At the r2SCAN level, CuZr₂N₃ (copper zirconium nitride) [P6₃/mmc] shows a density of 6.03 g/cm³, an energy above competing phases of 34 meV/atom and a cohesive energy of 6.31 eV/atom. According to PBEsol, Y5Ru3 [P63/mcm] has a density of 6.96 g/cm³, an energy above competing phases of 26 meV/atom and a states at Fermi level of 0.79 per eV per atom. According to r2SCAN, intermetallic Hf₂TiCo₂Hg₂ [I4/mmm] has a density of 12.66 g/cm³, an energy above competing phases of 54 meV/atom, a cohesive energy of 4.19 eV/atom and a states at Fermi level of 0.43 per eV per atom. According to r2SCAN, Al₂Zn₄AgLiO₈ [Pm] has a density of 4.99 g/cm³, an energy above competing phases of 52 meV/atom and a cohesive energy of 4.57 eV/atom. According to r2SCAN+rVV10, Tl6Cd2Br3Cl7 [Pm] has a density of 6.27 g/cm³, an energy above competing phases of 36 meV/atom and a cohesive energy of 2.87 eV/atom. According to r2SCAN+rVV10, NbVO₅ (niobium vanadium oxide) [Pnma] has a density of 3.24 g/cm³ and a cohesive energy of 6.43 eV/atom. At the r2SCAN level, Na₆WO₈ [P2₁/m] shows a density of 3.41 g/cm³, an energy above competing phases of 119 meV/atom and a cohesive energy of 4.14 eV/atom. At the r2SCAN level, TbAgSe₂ (terbium silver selenide) [Pnma] shows a density of 6.85 g/cm³ and an energy above competing phases of 10 meV/atom. Experiment gives TbAgSe2 (tetragonal, AgYbS2 type, I41md) a density of 7.17 g/cm³ (X-ray).